Crystal	Symmetry	Method	Result
orthorhombic BiTaO4	-	HSE06 with spin-orbit coupling	inversion energy by HSE06 (negative if inverted) 4.25 eV; band gap by HSE06 with spin-orbit coupling 4.16 eV; topological band gap by HSE06 0.00 eV
As1 Au1 Na2	Cmcm, #63	HSE06 with spin-orbit coupling	inversion energy by HSE06 (negative if inverted) 0.74 eV; band gap by HSE06 with spin-orbit coupling 0.70 eV; topological band gap by HSE06 0.00 eV
Bi2SbTe3	P-3m1	HSE06 with spin-orbit coupling	inversion energy by HSE06 (negative if inverted) -0.57 eV; band gap by HSE06 with spin-orbit coupling 0.00 eV; topological band gap by HSE06 0.00 eV
Se3 Sn1	P21/m, #11	HSE06 with spin-orbit coupling	inversion energy by HSE06 (negative if inverted) 0.33 eV; band gap by HSE06 with spin-orbit coupling 0.00 eV; topological band gap by HSE06 0.00 eV
2H-WSe2	P63/mmc, #194	HSE06 with spin-orbit coupling	inversion energy by HSE06 (negative if inverted) 1.72 eV; band gap by HSE06 with spin-orbit coupling 1.37 eV; topological band gap by HSE06 0.00 eV
Au1 Bi1 Na2	Cmcm, #63	HSE06 with spin-orbit coupling	inversion energy by HSE06 (negative if inverted) 0.47 eV; band gap by HSE06 with spin-orbit coupling 0.44 eV; topological band gap by HSE06 0.00 eV
Sb2 Se1	P-3m1, #164	HSE06 with spin-orbit coupling	inversion energy by HSE06 (negative if inverted) -1.09 eV
BiAsTe3	P21/m	HSE06 with spin-orbit coupling	inversion energy by HSE06 (negative if inverted) 0.67 eV; band gap by HSE06 with spin-orbit coupling 0.35 eV; topological band gap by HSE06 0.00 eV
PbBiO2Cl	Cmcm	HSE06 with spin-orbit coupling	inversion energy by HSE06 (negative if inverted) 2.84 eV; band gap by HSE06 with spin-orbit coupling 2.83 eV; topological band gap by HSE06 0.00 eV
Bi2 Ge1 Te4	R-3m, #166	HSE06 with spin-orbit coupling	inversion energy by HSE06 (negative if inverted) -0.24 eV
Au1 Na1 O2	Cmcm, #63	HSE06 with spin-orbit coupling	inversion energy by HSE06 (negative if inverted) 3.77 eV; band gap by HSE06 with spin-orbit coupling 2.86 eV; topological band gap by HSE06 0.00 eV
α-PbO2-type GeO2	-	HSE06 with spin-orbit coupling	inversion energy by HSE06 (negative if inverted) 3.90 eV; band gap by HSE06 with spin-orbit coupling 3.90 eV; topological band gap by HSE06 0.00 eV
CsCl-type CsAu	Pm-3m	HSE06 with spin-orbit coupling	inversion energy by HSE06 (negative if inverted) 1.48 eV; band gap by HSE06 with spin-orbit coupling 1.15 eV; topological band gap by HSE06 0.00 eV
Sb1 Te1	P-3m1, #164	HSE06 with spin-orbit coupling	inversion energy by HSE06 (negative if inverted) -0.40 eV; band gap by HSE06 with spin-orbit coupling 0.00 eV; topological band gap by HSE06 0.00 eV
half-Heusler ScAuSn	F-43m	HSE06 with spin-orbit coupling	inversion energy by HSE06 (negative if inverted) 2.09 eV; band gap by HSE06 with spin-orbit coupling 0.16 eV; topological band gap by HSE06 0.00 eV
AgF	Pm-3m	HSE06 with spin-orbit coupling	inversion energy by HSE06 (negative if inverted) 2.04 eV; band gap by HSE06 with spin-orbit coupling 1.18 eV; topological band gap by HSE06 0.00 eV
Ag2 Cd1 Ge1 O4	I-4, #82	HSE06 with spin-orbit coupling	inversion energy by HSE06 (negative if inverted) 1.53 eV; band gap by HSE06 with spin-orbit coupling 0.81 eV; topological band gap by HSE06 0.00 eV
Hf1 S3	P21/m, #11	HSE06 with spin-orbit coupling	inversion energy by HSE06 (negative if inverted) 2.36 eV; band gap by HSE06 with spin-orbit coupling 1.94 eV; topological band gap by HSE06 0.00 eV
ordered Ta0.5Nb0.5O2	C2/m, #12	HSE06 with spin-orbit coupling	inversion energy by HSE06 (negative if inverted) 1.14 eV; band gap by HSE06 with spin-orbit coupling 0.83 eV; topological band gap by HSE06 0.00 eV
Bi1 Br1 O2 Sr1	Cmcm, #63	HSE06 with spin-orbit coupling	inversion energy by HSE06 (negative if inverted) 4.61 eV; band gap by HSE06 with spin-orbit coupling 4.03 eV; topological band gap by HSE06 0.00 eV
As2Te2Se	R-3m	HSE06 with spin-orbit coupling	inversion energy by HSE06 (negative if inverted) 0.36 eV; band gap by HSE06 with spin-orbit coupling 0.36 eV; topological band gap by HSE06 0.00 eV
Ag2 Ca1 Se2	P-3m1, #164	HSE06 with spin-orbit coupling	inversion energy by HSE06 (negative if inverted) 1.42 eV; band gap by HSE06 with spin-orbit coupling 1.42 eV; topological band gap by HSE06 0.00 eV
SrBiO2I	Cmcm	HSE06 with spin-orbit coupling	inversion energy by HSE06 (negative if inverted) 4.21 eV; band gap by HSE06 with spin-orbit coupling 3.62 eV; topological band gap by HSE06 0.00 eV
C4 Hf1 In4	P-3m1, #164	HSE06 with spin-orbit coupling	inversion energy by HSE06 (negative if inverted) 0.33 eV; band gap by HSE06 with spin-orbit coupling 0.00 eV; topological band gap by HSE06 0.00 eV
Sb4Te2S	R-3m	HSE06 with spin-orbit coupling	inversion energy by HSE06 (negative if inverted) -1.12 eV
Bi2 Te3	C2/m, #12	HSE06 with spin-orbit coupling	inversion energy by HSE06 (negative if inverted) 0.26 eV; band gap by HSE06 with spin-orbit coupling 0.00 eV; topological band gap by HSE06 0.00 eV
Bi1 Se1 Te1	C2/m, #12	HSE06 with spin-orbit coupling	inversion energy by HSE06 (negative if inverted) -0.13 eV
Br3 Sr1 Tl1	Cmcm, #63	HSE06 with spin-orbit coupling	inversion energy by HSE06 (negative if inverted) 4.45 eV; band gap by HSE06 with spin-orbit coupling 4.25 eV; topological band gap by HSE06 0.00 eV
rhombohedral Sb	R-3m, #166	HSE06 with spin-orbit coupling	inversion energy by HSE06 (negative if inverted) -1.69 eV; band gap by HSE06 with spin-orbit coupling 0.00 eV